VFeCoGa in F-43m, #216 by PBEsol+DMFT -> largest screened d-shell local moment in the paramagnetic phase 0.536 μB, largest instantaneous d-shell moment m_inst 1.779 μB, effective mass enhancement 1.769
NiIr3Co4 in C222, #21 by PBEsol+DMFT -> largest screened d-shell local moment in the paramagnetic phase 0.653 μB, largest instantaneous d-shell moment m_inst 1.612 μB, effective mass enhancement 1.792
CsCl-type cobalt monosilicide, shear strain of +4.5% between the [001] and [110] directions by PBEsol+DMFT -> largest screened d-shell local moment in the paramagnetic phase 0.256 μB, largest instantaneous d-shell moment m_inst 1.314 μB, effective mass enhancement 1.434
SrMnSn in P4/nmm, #129 by PBEsol+DMFT -> largest screened d-shell local moment in the paramagnetic phase 4.687 μB, largest instantaneous d-shell moment m_inst 4.725 μB
ZrNi2Si2 in I4/mmm, #139 by PBEsol+DMFT -> largest screened d-shell local moment in the paramagnetic phase 0.058 μB, largest instantaneous d-shell moment m_inst 0.966 μB, effective mass enhancement 1.139
Mg2Mn2SeTe3 in P-4m2, #115 by PBEsol+DMFT (remark: not the ground state) -> largest screened d-shell local moment in the paramagnetic phase 4.835 μB, largest instantaneous d-shell moment m_inst 4.852 μB
A15 Mo3Ge in Pm-3n by PBEsol+DMFT -> largest screened d-shell local moment in the paramagnetic phase 0.047 μB, largest instantaneous d-shell moment m_inst 1.748 μB, effective mass enhancement 1.100
TiVAlN in P-6m2 by PBEsol+DMFT -> largest screened d-shell local moment in the paramagnetic phase 0.316 μB, largest instantaneous d-shell moment m_inst 1.856 μB, effective mass enhancement 1.322
NiZnF4 in I-4 by PBEsol+DMFT -> largest screened d-shell local moment in the paramagnetic phase 1.932 μB, largest instantaneous d-shell moment m_inst 1.950 μB
ScMnRuSi2 in I-4m2, #119 by PBEsol+DMFT -> largest screened d-shell local moment in the paramagnetic phase 2.596 μB, largest instantaneous d-shell moment m_inst 2.967 μB
Co2FeAl in P4/mmm by PBEsol+DMFT -> largest screened d-shell local moment in the paramagnetic phase 2.442 μB, largest instantaneous d-shell moment m_inst 2.683 μB
Fe3CoMn2 in P4/mmm, #123, at a pressure of 10 GPa by PBEsol+DMFT -> largest screened d-shell local moment in the paramagnetic phase 0.647 μB, largest instantaneous d-shell moment m_inst 2.085 μB, effective mass enhancement 1.771
Mn3Ga2Al in Cmmm by PBEsol+DMFT -> largest screened d-shell local moment in the paramagnetic phase 2.728 μB, largest instantaneous d-shell moment m_inst 3.088 μB
Y3TiO in Pm-3m, #221 by PBEsol+DMFT -> largest screened d-shell local moment in the paramagnetic phase 1.002 μB, largest instantaneous d-shell moment m_inst 1.881 μB, effective mass enhancement 1.487
TiAgAl2 in P-6m2, #187 by PBEsol+DMFT -> largest screened d-shell local moment in the paramagnetic phase 0.199 μB, largest instantaneous d-shell moment m_inst 1.658 μB, effective mass enhancement 1.175
Ni2AuGa in P4/mmm, #123, -1.2% (001) biaxial strain by PBEsol+DMFT -> largest screened d-shell local moment in the paramagnetic phase 0.089 μB, largest instantaneous d-shell moment m_inst 0.988 μB, effective mass enhancement 1.512
BaMnSi in P4/nmm by PBEsol+DMFT -> largest screened d-shell local moment in the paramagnetic phase 3.122 μB, largest instantaneous d-shell moment m_inst 3.370 μB
Nb2H in C222 by PBEsol+DMFT -> largest screened d-shell local moment in the paramagnetic phase 0.074 μB, largest instantaneous d-shell moment m_inst 1.728 μB, effective mass enhancement 1.106
TaNbAsP in Pmm2, #25 by PBEsol+DMFT -> largest screened d-shell local moment in the paramagnetic phase 0.066 μB, largest instantaneous d-shell moment m_inst 1.726 μB, effective mass enhancement 1.045
Mg4RhAg in P4/mmm, at 4.5 GPa by PBEsol+DMFT -> largest screened d-shell local moment in the paramagnetic phase 0.016 μB, largest instantaneous d-shell moment m_inst 0.920 μB, effective mass enhancement 1.019
TaCo2Al in Fm-3m, #225, -1.5% (001) biaxial strain by PBEsol+DMFT -> largest screened d-shell local moment in the paramagnetic phase 0.470 μB, largest instantaneous d-shell moment m_inst 1.450 μB, effective mass enhancement 1.851
VSnS2Se2 in P-3m1, #164, -1% (0001) biaxial strain by PBEsol+DMFT -> largest screened d-shell local moment in the paramagnetic phase 0.882 μB, largest instantaneous d-shell moment m_inst 1.977 μB, effective mass enhancement 1.859
NbAu2 in P6/mmm, #191 by PBEsol+DMFT -> largest screened d-shell local moment in the paramagnetic phase 0.094 μB, largest instantaneous d-shell moment m_inst 1.772 μB, effective mass enhancement 1.118
TaV2N3 in P63mc by PBEsol+DMFT -> largest screened d-shell local moment in the paramagnetic phase 0.286 μB, largest instantaneous d-shell moment m_inst 1.762 μB, effective mass enhancement 1.337
B2 RhAl in Pm-3m, +2% uniaxial strain along [110], other dimensions held by PBEsol+DMFT -> largest screened d-shell local moment in the paramagnetic phase 0.000 μB, largest instantaneous d-shell moment m_inst 1.125 μB, effective mass enhancement 1.077
MoVS3Se in P3m1, #156 by PBEsol+DMFT -> largest screened d-shell local moment in the paramagnetic phase 0.498 μB, largest instantaneous d-shell moment m_inst 1.817 μB, effective mass enhancement 1.473
Rh2NiCu4 in I4/mmm by PBEsol+DMFT -> largest screened d-shell local moment in the paramagnetic phase 0.563 μB, largest instantaneous d-shell moment m_inst 1.160 μB, effective mass enhancement 1.664
B20 RuGe in P213, #198 by PBEsol+DMFT -> largest screened d-shell local moment in the paramagnetic phase 0.096 μB, largest instantaneous d-shell moment m_inst 1.466 μB
NiCuGaAl in F-43m, #216 by PBEsol+DMFT -> largest screened d-shell local moment in the paramagnetic phase 0.012 μB, largest instantaneous d-shell moment m_inst 0.925 μB, effective mass enhancement 1.073
hcp nickel, shear strain of +1.5% between the [1-100] and [11-20] directions by PBEsol+DMFT -> largest screened d-shell local moment in the paramagnetic phase 0.335 μB, largest instantaneous d-shell moment m_inst 1.041 μB, effective mass enhancement 2.314
MgTiGa2 in P4/mmm by PBEsol+DMFT -> largest screened d-shell local moment in the paramagnetic phase 0.246 μB, largest instantaneous d-shell moment m_inst 1.691 μB, effective mass enhancement 1.271
HfTi2InB in P4/mmm, #123 by PBEsol+DMFT -> largest screened d-shell local moment in the paramagnetic phase 0.199 μB, largest instantaneous d-shell moment m_inst 1.605 μB, effective mass enhancement 1.194